DFT results

formula, space group, case, functional, remark, result
tetragonal Ca-Sc-Au compound CaScAu4(1 1 0) surface, P4/mmm, 10.1-Å-thick slab, PBEsol, -, electron work function 3.72 eV
tetragonal HfNbNi2Si4 (hafnium niobium nickel silicide), P4mm, -, PBEsol, -, V/N 14.0 Å³/atom
monoclinic La2BiSbO8, C2, -, HSE06, -, Bi–neighbour distance averaged over the 6 closest atoms 2.121 Å; Sb–neighbour distance averaged over the 6 closest atoms 2.032 Å
monoclinic Fe-Pt-Pd-Ni compound Fe2Pt2PdNi2, C2/m, -, r2SCAN+rVV10, -, magnetic moment 1.25 Bohr magnetons per atom
CdHg3Zn4S8, P3m1, "Al substituting for Zn (site 2 of 4), 1 in 12", HSE06, -, theoretical largest energy gap near the Fermi level 0.791 eV; theoretical occupied-unoccupied gap 0.000 eV
trigonal Co-Ni-Ga compound CoNi2Ga6, P-3m1, "Au_{Ni} center, 1 out of 8", PBEsol, doubtful, substitution energy 0.31 eV
MgY2Cu2, P4/mbm, "(100) surface, 7.6 Å film", LDA, doubtful, electronic DOS in a window of about ±0.2 eV centered on the Fermi energy 0.819 states/eV per atom
orthorhombic La2AlSi (lanthanum aluminum silicide), Pmc2_1, "Pb_{Si} center, 1 out of 8", r2SCAN+SOC, -, electronic DOS in a window of about ±0.4 eV centered on the Fermi energy 0.832 states/eV per atom
monoclinic NbV7B8 (niobium vanadium boride), C2, -, PET-OMat-S (machine-learned potential), -, V/N 9.5 Å³/atom
tetragonal Pd-Cu-Sn compound Pd2CuSn, P4/mmm, "Ga_{Sn} center, 1 out of 8", r2SCAN, -, unit-cell edge length a 3.965 Å; c-axis lattice parameter 7.740 Å; average distance from the dopant site to its 12 nearest neighbors 2.734 Å; ΔV_atom/V_atom -1.250 %
M-YTaO4, C2/c, "Na substituting for Y, 1 in 4", mBJ, -, total magnetic moment per cell 2 Bohr magnetons; max. atomic spin moment m_s 0.526 Bohr magnetons
Cs4RbCuSb2, R-3m, "neutral Cu-on-Sb antisite, 32-atom cell", r2SCAN, -, mean outward NN displacement Δr around the defect 0.231 Å; largest atomic shift in the host crystal 0.657 Å
triclinic Ba2Ru3O10 (barium ruthenium oxide), P-1, "neutral Vac_{O} center (site 2 of 4), 30-atom host supercell, chemical potentials taken from the elemental phases", r2SCAN, -, E_f 0.88 eV
orthorhombic Sb4SiSe4S4, Imm2, -, PBEsol+D3, -, V/N 26.0 Å³/atom
monoclinic Ti-Mo compound Ti3Mo5(0 1 0) surface, C2/m, 6.7-Å-thick slab, PBEsol, -, electron work function 4.75 eV
trigonal Ca3AuIn3Ge2 (calcium gold indium germanide), P31m, "neutral H_{i} center, supercell size: 27 atoms", r2SCAN, -, largest atomic shift in the host crystal 0.125 Å